Calculated properties

Q: What does HSE06 give for MgCd5As4 (magnesium cadmium arsenide) (space group Pmmn)?
A: The calculated Eg is 0.3 eV.

Q: What does r²SCAN give for Hf2N2Te (space group P-3m1)?
A: The formation energy is -1.6 eV/atom.